First-principles data

When a Si atom occupying a Hf lattice site neighboring a Ti atom occupying a Hf lattice site in ferroelectric orthorhombic HfO2 is calculated with HSE06 (remark: the host may rearrange around Si_Hf–Ti_Hf(+2)), the transition level above valence band (+2/+1) is 0.61 eV and the transition level below conduction band (+2/+1) is 5.48 eV.
When O vacancy in Hf3O3N2 [Cm] (site 2a at 0.81 0 0.32) is calculated with HSE06 (remark: further charges may be stable), the transition level above valence band (+2/+1) is 2.23 eV, the transition level below conduction band (+2/+1) is 2.20 eV, the transition level above valence band (+1/0) is 2.94 eV and the transition level below conduction band (+1/0) is 1.49 eV.
When Mg on Ga's site next to a vacancy of As in zinc-blende GaAs [F-43m] is calculated with r2SCAN, the transition level above valence band (+2/0) is -0.06 eV, the transition level above valence band (0/-1) is 0.76 eV and the transition level above valence band (-1/-2) is 0.87 eV.
When S on O's site next to Zr on Si's site in alpha-quartz SiO2 [P3221] is calculated with HSE06 (remark: some electrons of S_O–Zr_Si(-2) may be the host's own), the transition level above valence band (-1/-2) is 7.09 eV and the transition level below conduction band (-1/-2) is 0.69 eV.
We ran r²SCAN with HSE06 band edges on a Si atom occupying a vanadium lattice site in O25Ta9V [#82] (remark: further charges may be stable) and found that its transition level above valence band (0/-1) is 0.96 eV and its transition level below conduction band (0/-1) is 3.09 eV.
When P vacancy in MgCdSi2P4 [I-4] is calculated with HSE06, the transition level above valence band (0/-1) is 1.41 eV and the transition level below conduction band (0/-1) is 0.70 eV.
When Ga on Cu's site in Cu2GaAlSe4 [I-42m] is calculated with r²SCAN with HSE06 band edges (remark: further charges may be stable), the transition level above valence band (+2/0) is 1.04 eV and the transition level below conduction band (+2/0) is 0.33 eV.
When a Co atom occupying a Nd lattice site in KNdS2 [#166] is calculated with r²SCAN+rVV10 with HSE06 band edges (remark: 4f levels left out), the transition level above valence band (+1/0) is 0.85 eV, the transition level below conduction band (+1/0) is 2.28 eV, the transition level above valence band (0/-1) is 0.98 eV, the transition level below conduction band (0/-1) is 2.15 eV, the transition level above valence band (-1/-2) is 2.46 eV and the transition level below conduction band (-1/-2) is 0.67 eV.
When the H interstitial in O8ScSe2V [#14] is calculated with DD-RSH-CAM, the transition level above valence band (+1/0) is 1.39 eV and the transition level below conduction band (+1/0) is 4.36 eV.
When the O vacancy in Ca5O6Zn [#12] (8j site at (0.24, 0.34, 0.75)) is calculated with DD-RSH-CAM, the transition level above valence band (+2/+1) is 3.76 eV, the transition level below conduction band (+2/+1) is 2.81 eV, the transition level above valence band (+1/0) is 4.49 eV and the transition level below conduction band (+1/0) is 2.08 eV.
When the Mg vacancy in MgS [#216] is calculated with r²SCAN with HSE06 band edges, the transition level above valence band (-1/-2) is 2.66 eV and the transition level below conduction band (-1/-2) is 1.87 eV.
We ran HSE06 on a Be atom occupying a B lattice site neighboring a Mg atom occupying a B lattice site in hexagonal BN (remark: the host may rearrange around Be_B–Mg_B(+1); Be_B–Mg_B(0) has rearranged away from the named sites) and found that its transition level above valence band (+1/0) is 0.29 eV and its transition level below conduction band (+1/0) is 5.26 eV.